cubic AgBi5S8 (silver bismuth sulfide) (No. 216) by r2SCAN+rVV10 (remark: has imaginary modes) → phonon ω_min (imaginary modes negative) -10 1/cm, max. phonon frequency 314 1/cm
hexagonal CuRhO2 (copper rhodium oxide) (No. 194) by r2SCAN meta-GGA → E_form -0.80 eV per atom
rhombohedral strontium nitride hydride (Sr2NH) (No. 166), holes by r2SCAN + spin-orbit coupling (remark: The holes are so heavy that they may hop rather than move in bands, which the calculation assumes) → thermoelectric power at 900 K and a carrier density of 1e+18 cm⁻³ 970 uV/K, thermoelectric power at 900 K and a carrier density of 1e+19 cm⁻³ 772 uV/K, thermoelectric power at 900 K and a carrier density of 1e+20 cm⁻³ 574 uV/K, thermoelectric power at 900 K and a carrier density of 1e+21 cm⁻³ 375 uV/K
orthorhombic ordered Ba0.25Sr0.75O (No. 65) by r2SCAN meta-GGA → mean CLTE (1000 K) 14.5 ppm/K
rhombohedral CaBiO3 (calcium bismuth oxide) (No. 146), at 300 K by r2SCAN meta-GGA → phonon frequency at which cumulative κ_lat reaches 50% of the total 43 1/cm, phonon frequency at which cumulative κ_lat reaches 90% of the total 156 1/cm
rhombohedral TaSb3S8 (No. 166), at 300 K by r2SCAN+rVV10 → phonon frequency at which cumulative κ_lat reaches 50% of the total 34 1/cm, phonon frequency at which cumulative κ_lat reaches 90% of the total 96 1/cm
Ag2ScGaS4 (I-4) by r2SCAN meta-GGA → rms thermal displacement of Ag atoms parallel to c at 298 K 0.202 Å, root mean square atomic displacement (Ag, ⊥ c, 298 K) 0.187 Å, rms thermal displacement of Sc atoms parallel to c at 298 K 0.117 Å, root mean square atomic displacement (Sc, ⊥ c, 298 K) 0.126 Å, rms thermal displacement of Ga atoms parallel to c at 298 K 0.122 Å, root mean square atomic displacement (Ga, ⊥ c, 298 K) 0.121 Å
orthorhombic scandium orthoarsenate (ScAsO4) (No. 63) by r2SCAN meta-GGA → specific heat c_v at 298 K 0.584 J g⁻¹ K⁻¹
tetragonal ErRu2Ge2 (erbium ruthenium germanide) (No. 139) by r2SCAN meta-GGA → Δa/a_0 in percent at a ΔV/V_0 of 1% 0.32, axial strain ε_c (%) at a volume strain of 1% 0.37
monoclinic ordered In0.25Ga0.75N (No. 8), at 600 K by r2SCAN meta-GGA → phonon frequency at which cumulative κ_lat reaches 50% of the total 89 1/cm, phonon frequency at which cumulative κ_lat reaches 90% of the total 197 1/cm
V2O5 (Cmcm) by r2SCAN+rVV10 and r2SCAN → frequency ω of the strongest infrared-active mode 522 1/cm, maximum IR mode intensity 3879 km/mol, sum of IR intensities 9690 km/mol, largest ω_LO among the polar modes 1123 1/cm
trigonal GaGeAsS (No. 156) by r2SCAN + spin-orbit coupling (remark: The undoped crystal's own electrons and holes change the coefficient by 10 μV/K or more up to 10¹⁸ per cm³ at 900 K, and the second set's often at heavier doping and lower temperature too. Those values hang on the gap, and on giving electrons and holes the same relaxation time. r2SCAN usually makes a gap too narrow. HSE06 gives these bands a gap of 1.50 eV) → intrinsic electron or hole concentration at 600 K 1e+15 cm^-3, intrinsic electron or hole concentration at 900 K 8.6e+16 cm^-3
orthorhombic La2OS2 (No. 62) by r2SCAN meta-GGA → high-frequency relative permittivity 5.56, ionic dielectric constant ε_ion 13.8, optical refractive index 2.36, birefringence 0.109, reflectivity below the band gap 0.164, electronic polarizability α_e 16.8 Å³ per formula unit
orthorhombic potassium niobium oxide by r2SCAN meta-GGA → average high-frequency dielectric constant ε_∞ 4.89 [measured: electronic permittivity = 4.69]
rhombohedral Zr6ON (No. 155) by r2SCAN meta-GGA → a-axis plasma energy 2.0 eV, plasma frequency ω_p along c 1.9 eV
r-boron nitride by r2SCAN+rVV10 and r2SCAN (remark: signs depend on the cell's orientation) → piezoelectric strain tensor component d15 1.7 pC/N, piezoelectric strain tensor component d22 -0.5 pC/N, piezoelectric strain tensor component d31 0.0 pC/N, piezoelectric strain tensor component d33 -3.4 pC/N